We ran DFT (r2SCAN) on Ca4HfZrO8 [Pbam] and found that its atomic volume is 13.2 A^3/atom.
When Sc4IrIn3 [P4/mmm] is calculated with r2SCAN+rVV10, the atomic volume is 20.7 A^3/atom.